First-principles data

When orthorhombic Nb3VO8F4 (Pmm2) (same cell size and shape as TaNb3O8F4) is calculated with GW (G0W0 from r²SCAN), the calculated band gap is 3.05 eV.
We ran GGA-PBEsol on hexagonal Ru4Co5Ni (P-6m2) and found that its energy of formation is 0.12 eV per atom.
We ran rev-vdW-DF2 on monoclinic In2Ga2SSe5 (Cm) (remark: doubtful: the gap is so narrow that the bands may be inverted) and found that its mean electron mass is 0.28 electron masses.
We ran GGA-PBEsol on Mn5Rh (P4/mmm) and found that its net moment is 1.26 μB per atom.